Computed values

aminated m-HfO2(001) surface with bridging NH2 and bridging OH coverages of 3.8 and 3.8 nm⁻², respectively, surface Hf atom (bonded to 5 O and N, and to F of the adsorbate; 1.2 Å below the adsorbate-free surface's top heavy atom) beside reacted HF (split into F (on Hf) and H (on N)), coverage 0.95 × 10¹⁴ cm⁻² by HSE06 ΔSCF on r²SCAN+rVV10 geometries (remark: its lab check passed, but had no case like this; the surface is metastable, as it has a lower form; other products may be lower; less sure for a transition metal in a compound) → E_B(Hf 4f7/2) − E_B(substrate Hf 4f7/2) 0.08 eV